Computed values

Q: What does r2SCAN give for ScAsS (P3m1)?
A: The bulk modulus is 38 GPa.

Task: estimate the r2SCAN result for InO4W (P-3m1).
Answer: bulk modulus 38 GPa